First-principles data

Crystal; Theory; Minimum adsorbate–surface N–Rh distance [angstrom]; Intramolecular C–H bond length of the adsorbed species [angstrom]; Intramolecular C–N bond length of the adsorbed species [angstrom]; Intramolecular N–H bond length of the adsorbed species [angstrom]
CH₃NH(ads) on Rh(111); rev-vdW-DF2; 2.07; 1.10; 1.47; 1.03